diamond-cubic Ge (Fd-3m) by TPSS => theoretical electronic band gap 0.00 eV
hexagonal C2SiZr (P6_3mc, #186) by GW (G0W0@PBE) => theoretical electronic band gap 1.11 eV
monoclinic Bi3N8V3 (Pm, #6), uniaxial strain ∥ [100]: -2.4% by HSE => theoretical electronic band gap 0.96 eV
trigonal InN3ScY (P3m1, #156), uniaxial strain ∥ [0001]: -3% by LDA => theoretical electronic band gap 1.12 eV
cubic rubidium zinc fluoride by HSE06@PBE => theoretical electronic band gap 6.32 eV
tetragonal strontium zirconate (I4/mcm, #140) by HSE => theoretical electronic band gap 5.29 eV
trigonal C3Ge2SnTa4 (P3m1, #156) by GGA-PBEsol => theoretical electronic band gap 0.00 eV
rhombohedral LuO6ScY2 (R3, #146), R3 ordering, 50% unlike pairs by GGA-PBE => theoretical electronic band gap 4.50 eV
trigonal MoNTa (P3m1, #156), in the HfMoN lattice by GGA-PBEsol => theoretical electronic band gap 0.00 eV
Na3AlCSe (Ima2), +2% biaxial strain in the (001) plane, other dimensions held by HSE06@PBE => theoretical electronic band gap 1.12 eV
orthorhombic IrSi2Ta (Pmc2_1, #26) by LDA => theoretical electronic band gap 0.00 eV
orthorhombic ClCuMgP (Pmm2, #25), at 6 GPa by GGA-PBE => theoretical electronic band gap 0.00 eV